Simulation summary

Ba2Bi3 [Immm], +2% (001) biaxial strain, out-of-plane dimension fixed by MACE-MPA-0 (machine-learned potential) => E_strain 8.274 meV/atom, ⟨σ_∥⟩ (tension positive) 1.596 GPa
Y2RuNiZn [Imm2], (001) in-plane biaxial strain of +2% by MACE-MPA-0 (machine-learned potential) => E_strain 6.063 meV/atom, ⟨σ_∥⟩ (tension positive) 2.413 GPa
Co2NiAl [P4/mmm], -3% uniaxial strain along [110], other dimensions held by PET-OMat-S (machine-learned potential) => E_strain 9.817 meV/atom, uniaxial stress (tension positive) -9.999 GPa
InGa3PSb3 [P3m1], +2% uniaxial deformation along [0001], cell otherwise fixed by PBEsol => E_strain 3.673 meV/atom, uniaxial stress (tension positive) 2.179 GPa
GaAlP2 [R3m], +1.5% biaxial strain in the (0001) plane, other dimensions held by r²SCAN+D3(BJ) => E_strain 6.238 meV/atom, ⟨σ_∥⟩ (tension positive) 3.268 GPa
TiGeO4 [Cmmm], +1.5% uniaxial deformation along [001], cell otherwise fixed by PET-MAD-S 1.6 (machine-learned potential) => E_strain 3.441 meV/atom, uniaxial stress (tension positive) 7.337 GPa
lead metatantalate (PbTa2O6) [P4/mmm], +2.25% [001] uniaxial strain by r2SCAN => E_strain 6.336 meV/atom, uniaxial stress (tension positive) 6.179 GPa
K3Ta2BiO9 [P-3m1], (0001) in-plane biaxial strain of +1.5% by PBEsol => E_strain 5.570 meV/atom, ⟨σ_∥⟩ (tension positive) 4.440 GPa
D03 Cu3Al, +2% [001] uniaxial strain by EAM (force field) => E_strain 0.054 meV/atom, uniaxial stress (tension positive) -0.002 GPa
Ga4N3As [P3m1], +1.5% biaxial strain in the (10-10) plane by GFN1-xTB (tight binding) => E_strain 3.263 meV/atom, ⟨σ_∥⟩ (tension positive) 2.192 GPa
Ga2AlNP2 [I-4m2], (001) in-plane biaxial strain of -3.6% by PET-OMAD-S (machine-learned potential) => E_strain 20.34 meV/atom, ⟨σ_∥⟩ (tension positive) -5.595 GPa
ordered Al0.5Ga0.5N [R3m], (0001) in-plane biaxial strain of +1.6% by PET-OMAD-S+D3(BJ) (machine-learned potential) => E_strain 7.519 meV/atom, ⟨σ_∥⟩ (tension positive) 6.803 GPa
ordered HgS0.5Te0.5 [P-4m2], (001) in-plane biaxial strain of +1% by r2SCAN => E_strain 0.747 meV/atom, ⟨σ_∥⟩ (tension positive) 0.388 GPa
GaAl2PAs2 [I-4m2], +3.6% (001) biaxial strain, out-of-plane dimension fixed by PET-OMat-S (machine-learned potential) => E_strain 26.88 meV/atom, ⟨σ_∥⟩ (tension positive) 4.879 GPa
MgZn4S4Se [R3m], (0001) in-plane biaxial strain of +2% by PET-OMat-S (machine-learned potential) => E_strain 6.618 meV/atom, ⟨σ_∥⟩ (tension positive) 2.388 GPa
hafnium trisulfide (HfS3) [P21/m], +3% [100] uniaxial strain by rVV10 => E_strain 5.410 meV/atom, uniaxial stress (tension positive) 2.607 GPa
YNiAuZn [R3m], (0001) in-plane biaxial strain of +1.5% by SevenNet-l3i5 (machine-learned potential) => E_strain 3.435 meV/atom, ⟨σ_∥⟩ (tension positive) 1.941 GPa
NiSi2P3 [Imm2], +3% [100] uniaxial strain by r2SCAN (remark: doubtful) => E_strain 7.085 meV/atom
MgCd3SeTe3 [R3m], +3.6% [11-20]/[0001] shear strain by PET-OMat-S (machine-learned potential) => E_strain 1.635 meV/atom, shear stress τ 0.430 GPa
SnGeO4 [Pmmm], +3% uniaxial strain along [100] by MACE-MPA-0 (machine-learned potential) => E_strain 8.513 meV/atom, uniaxial stress (tension positive) 8.007 GPa
magnesium telluride (MgTe) [F-43m], -3.6% uniaxial deformation along [001], cell otherwise fixed by PET-OMat-S+D3(BJ) (machine-learned potential) => E_strain 5.512 meV/atom, uniaxial stress (tension positive) -1.511 GPa
Cs2SeI4 [I4/mmm], +2.4% (001) biaxial strain, out-of-plane dimension fixed by CHGNet 0.3.0+D3(BJ) (machine-learned potential) => E_strain 2.781 meV/atom, ⟨σ_∥⟩ (tension positive) 0.371 GPa
YSc2In2N5 [Cm], +4.5% biaxial strain in the (001) plane, other dimensions held by r2SCAN => E_strain 63.21 meV/atom, ⟨σ_∥⟩ (tension positive) 15.91 GPa
LuCoIrGe2 [I-4m2], +0.75% biaxial strain in the (001) plane by PET-OMat-S (machine-learned potential) => E_strain 1.326 meV/atom, ⟨σ_∥⟩ (tension positive) 1.688 GPa
NaLiTa2S4 [P-3m1], -1% biaxial strain in the (0001) plane by LDA+SOC => E_strain 2.379 meV/atom, ⟨σ_∥⟩ (tension positive) -2.444 GPa
CaMgSe2 [P4/mmm], (100) in-plane biaxial strain of -1.5% by PET-OMAD-S+D3(BJ) (machine-learned potential) => E_strain 4.058 meV/atom, ⟨σ_∥⟩ (tension positive) -2.020 GPa
ordered Hf0.5Zr0.5O2 [Cmmm], (100) in-plane biaxial strain of +0.5% by r2SCAN => E_strain 0.994 meV/atom, ⟨σ_∥⟩ (tension positive) 2.821 GPa
Pb3CdSe4 [C2/m], -2.25% (010) biaxial strain, out-of-plane dimension fixed by PBEsol => E_strain 11.57 meV/atom, ⟨σ_∥⟩ (tension positive) -3.252 GPa
SrBi2S6 [P-31m], +2% uniaxial strain along [1-100] by SevenNet-l3i5 (machine-learned potential) => E_strain 0.718 meV/atom, uniaxial stress (tension positive) 0.410 GPa
Ba2Cu2Cd2S5 [C2/m], +2% uniaxial deformation along [001], cell otherwise fixed by r2SCAN => E_strain 1.925 meV/atom, uniaxial stress (tension positive) 1.259 GPa
TaNiSi [F-43m], +2% (001) biaxial strain, out-of-plane dimension fixed by MACE-MPA-0 (machine-learned potential) => E_strain 17.95 meV/atom, ⟨σ_∥⟩ (tension positive) 9.049 GPa
2H-indium arsenide, -1% [11-20] uniaxial strain by GFN1-xTB (tight binding) => E_strain 0.363 meV/atom, uniaxial stress (tension positive) -0.436 GPa